Calculated properties

- LiP4N7 (space group Pmn21): r²SCAN volume 11.4 Å³/atom